HSE run on HoOF in R-3m finished: computed band gap = 6.30 eV